Calculated properties

monoclinic Ge2SSe3 (Cm), -1.2% biaxial strain parallel to (001); r2SCAN+D3(BJ); lattice constant a 10.89 Å; lattice constant b 5.988 Å; lattice constant c 6.177 Å; density 4.102 g/cm³; mean distance to the nearest neighbour 2.297 Å; shortest distance from Ge to its first shell of neighbours 2.235 Å
rhombohedral Au3Bi2H3La3Sb (R3); HSE; lattice constant a 8.001 Å; lattice constant c 14.03 Å; density 9.929 g/cm³; mean distance to the nearest neighbour 2.220 Å; mean distance from Bi to its 3 nearest neighbours 2.850 Å
rhombohedral AlAs3Ga3P (R3m), -1.2% biaxial strain parallel to (11-20); HSE; lattice constant a 3.951 Å; lattice constant c 38.54 Å; density 4.661 g/cm³; mean distance to the nearest neighbour 2.402 Å; shortest distance from Ga to its first shell of neighbours 2.350 Å; longest distance from Ga to its first shell of neighbours 2.440 Å
HfZrCuIn (I4/mmm), at 15 GPa; r²SCAN; lattice constant a 4.222 Å; lattice constant c 15.50 Å; density 10.77 g/cm³; mean distance to the nearest neighbour 2.791 Å; mean distance from the Cu site to its 12 nearest neighbours 2.814 Å
B4N3P (Cm); r²SCAN; lattice constant a 9.090 Å; lattice constant b 2.729 Å; lattice constant c 4.779 Å; density 3.310 g/cm³; mean distance to the nearest neighbour 1.623 Å; β of the conventional cell 100.3 °
tetragonal B2GaRh2 (I4/mmm); r²SCAN; lattice constant a 3.009 Å; lattice constant c 12.23 Å; density 8.913 g/cm³; mean distance to the nearest neighbour 2.234 Å
tetragonal Ag2S4SnZn (I-42m), +0.5% biaxial strain parallel to (001); HSE; lattice constant a 5.542 Å; lattice constant c 12.15 Å; density 4.700 g/cm³; mean distance to the nearest neighbour 2.430 Å; shortest distance from Ag to its first shell of neighbours 2.565 Å; longest distance from Ag to its first shell of neighbours 2.565 Å [observed: unstrained Ag2S4SnZn (pirquitasite, I-4): density 4.822 g/cm³ (X-ray density, natural mineral); unstrained Ag2S4SnZn (pirquitasite, stannite type, I-42m): a = 5.786, c = 10.829 Å]
monoclinic Ga2In2Se3Te (Cm); r2SCAN+D3(BJ); lattice constant a 16.77 Å; lattice constant b 3.977 Å; lattice constant c 6.902 Å; density 5.346 g/cm³; mean distance to the nearest neighbour 2.539 Å; β of the conventional cell 98.12 °